Calculated properties

Within rev-vdW-DF2, monoclinic zirconium palladium selenide ZrPdSe4 (space group P2/m) (+2.4% uniaxial strain along [001]) is found to have a density of states N(E) averaged over approximately E_F ± 0.2 eV of 0.287 states/eV per atom, a total energy per atom referenced to zero strain of 1.860 meV/atom and a uniaxial stress (+ tensile, − compressive) of 1.208 GPa.
Within r²SCAN, orthorhombic zirconium nickel silicide ZrNiSi2 (space group Pmc21) (+1% biaxial strain in the (100) plane) is found to have a density of states N(E) averaged over approximately E_F ± 0.2 eV of 0.540 states/eV per atom, a total energy per atom referenced to zero strain of 2.653 meV/atom and an avg. in-plane stress (+ = tension) of 2.878 GPa.